Crystal, Symmetry, System, Method, Remark, Result
ScAl3, Pm-3m, "freestanding 1.18 nm thick membrane with (111) surface orientation, made, 5 atomic layers thick, top surface covered by an ordered nitrogen overlayer at 3.5 atoms nm⁻², T = 300 K, current ∥ [1-21]", r²SCAN, not checked against measurements, ballistic conductance normalised to width 4.61 G₀/nm; ballistic electrical conductance divided by cross-section area 0.302 ×10¹⁵ S/m²; Sharvin conductance per unit area relative to the bulk value 0.538; CRTA conductivity divided by the bulk value at identical τ 0.246; fraction of the adsorbate-free film's ballistic conductance along the same lattice direction 0.892
"GaN(0001), with three Cl for every four top Ga atoms", -, "etch step *GaCl + *N + HF(g) + H2O(g) → *GaCl-F + *N-H + H2O(g) (HF splitting its H-F bond over GaCl and N, with H2O as the proton's relay), at a site where one N atom starts bonded to Ga at 1.93, Ga at 1.94, Ga at 1.95, Ga at 1.98 Å, 1.05 nm² cell", RPBE//r2SCAN+rVV10, not checked against measurements; a higher saddle may lie on the way; other bonds change too; the polar slab has an unscreened field; the saddle covers only a later part of the step, "Ea from the adsorbed state 2.06 eV; energy of the TS referenced to the separated reactants 2.25 eV; highest overall barrier between any state and a later state, with the desorption step counted 2.25 eV"
"dangling bond on a germanium atom with two Ge and one O nearest neighbors, in the vicinity of the SiO2/Ge(001) interface", -, "depth in Ge = 0.6 Å, relative to interface 1", HSE, one site in one model; shallow levels aren't counted, preferred charge state for a Fermi level at the Ge valence-band edge 1 e; thermodynamically stable charge state for EF at the Ge CBM -1 e
sodium–gallium neutral-atom pair in isolation, -, "lowest-energy electronic solution found, vs. two non-interacting atoms", scalar-relativistic PBE0, not checked against measurements, interaction energy ΔE_int at 0.15 Å 11351.4 eV; interaction energy ΔE_int at 0.2 Å 6525.6 eV; interaction energy ΔE_int at 0.25 Å 4169.0 eV; interaction energy ΔE_int at 0.3 Å 2731.8 eV; interaction energy ΔE_int at 0.35 Å 1846.8 eV; interaction energy ΔE_int at 0.4 Å 1289.8 eV
"bare, unpassivated (100) TiN", -, "C atom (bonded to 3 H and C) of intact adsorbed SiMe3(OEt), surface coverage 0.86 nm⁻²", RPBE ΔSCF on r2SCAN+rVV10 geometries, not checked against measurements; the hole is probably overscreened in this small cell, "core-level C 1s binding-energy shift (relative to C bonded to 3 H and C in gaseous SiMe3(OEt), after adding the adsorbate-free surface's work function) -1.53 eV"
CoSi2, Fm-3m, titanium substituting for cobalt (TiCo), r²SCAN, not checked against measurements, dissolution energy of Ti with elemental bulk Ti and Co as reference states 2.15 eV
the gas-phase dissociative ionization e⁻ + PO → P⁺ + O + 2 e⁻, -, -, CCSD(T)//ωB97X-D3(BJ), not checked against measurements, thermochemical onset at 0 K 16.48 eV
"polar orthorhombic (Pca2_1) HfO2, Gd on 6.25% of cation sites, Sc on 6.25% of cation sites, compensating O vacancies on 3.12% of O sites", -, "zero stress, single Hf28Gd2Sc2O62 SQS, single domain, axis 1 ∥ long axis, axis 3 ∥ P (fluorite reference)", r2SCAN+rVV10, not checked against measurements, C11 375 GPa; C22 382 GPa; C33 389 GPa; C23 131 GPa; C13 122 GPa; C12 150 GPa
HfO2, Pca2_1, bismuth substituting for hafnium (BiHf), HSE, "spin-orbit coupling matters here, and is left out; the host's gap may be too narrow; this method missed its lab check", ε(+1/−1) − Ev 2.04 eV; Ec − ε(+1/−1) 4.03 eV
"polar orthorhombic (Pca2_1) Hf0.5Zr0.5O2, La on 6.25% of cation sites, Ce on 3.12% of cation sites, compensating O vacancies on 1.56% of O sites", -, "0 GPa, Zr15Hf14La2CeO63 quasirandom supercell, single configuration", LDA, not checked against measurements, average high-frequency dielectric constant ε∞ 5.39
4H-SiC, P63mc, "interstitial O, in its lowest form at each charge", DD-r2SCAN, not checked against measurements, "lowest principal value of the force dipole tensor at defect charge q = +1, Fermi level at the top of the valence band (positive when it dilates the crystal) 6.2 eV; intermediate principal value of the elastic dipole tensor (positive = expansive) for charge state +1, Fermi level at the VBM 9.6 eV; elastic dipole tensor, max. principal value (q = +1, EF at VBM, > 0 for expansion) 28.1 eV"
(101)-oriented α-cristobalite SiO2 with 4.9 single surface silanol groups per square nanometer, -, "etch step (*O)SiF3 + CH2F2(g) → *OCH2F + SiF4(g) (CH2F2 breaking the last Si-O back bond; once the site has reacted with 2 HF), cell area 1.63 nm²", rev-vdW-DF2//r2SCAN+rVV10, not checked against measurements, initial-state adsorption energy Ead (negative for binding) -0.36 eV; reaction energy from separated reactants to separated products -0.07 eV; net energy change from separated reactants to separated products at the best site located -0.18 eV; E(adsorbed products) − E(separated reactants) -0.46 eV; desorption energy of the gas-phase product 0.39 eV